{"formula": "orthorhombic silicon diselenide", "xc": "GW (G0W0 from PBE)", "theoretical electronic band gap [eV]": 3.16, "experiment": "SiSe2 (phase not stated): band gap = 2.4 eV"}
{"formula": "Zn2SiGeP4", "sg": "Pc, monoclinic", "case": "+2.4% biaxial strain in the (010) plane", "xc": "r2SCAN", "theoretical electronic band gap [eV]": 1.16}
{"formula": "MnCoSeTe", "sg": "P3m1, trigonal", "case": "+1.5% uniaxial strain along [0001], other dimensions held", "xc": "PBEsol", "theoretical electronic band gap [eV]": 0.00}
{"formula": "W2MoO9", "sg": "Cmmm, orthorhombic", "case": "+1.5% shear strain between [001] and [010]", "xc": "PBE", "theoretical electronic band gap [eV]": 0.31}
{"formula": "GaVC2", "sg": "R3m, rhombohedral", "case": "on the lattice of AlVC2", "xc": "r2SCAN", "theoretical electronic band gap [eV]": 0.61}
{"formula": "Sr2ZrTiO6", "sg": "P4/mmm, tetragonal", "case": "at 15 GPa", "xc": "GW (G0W0 from PBEsol)", "theoretical electronic band gap [eV]": 4.22}
{"formula": "Sn2PbZrO6", "sg": "Fm-3m", "xc": "PBE", "theoretical electronic band gap [eV]": 1.81}
{"formula": "AgAuO", "sg": "Cmme, orthorhombic", "xc": "PBE0@PBE", "theoretical electronic band gap [eV]": 2.28}
{"formula": "Ti8CN3", "sg": "C222, orthorhombic", "case": "at 4 GPa", "xc": "PW91", "theoretical electronic band gap [eV]": 0.00}
{"formula": "In2AlAs3", "sg": "I-4m2, tetragonal", "case": "-1% uniaxial strain along [110]", "xc": "HSE06@PBE", "theoretical electronic band gap [eV]": 0.91}
{"formula": "KScO2", "sg": "R-3m, rhombohedral", "case": "+3% uniaxial strain along [1-100], other dimensions held", "xc": "PBE", "theoretical electronic band gap [eV]": 3.60}
{"formula": "Cu2Se", "sg": "Pn-3m", "xc": "PBEsol", "theoretical electronic band gap [eV]": 1.65, "experiment": "Cu2Se (phase not stated): band gap = 1.2 eV"}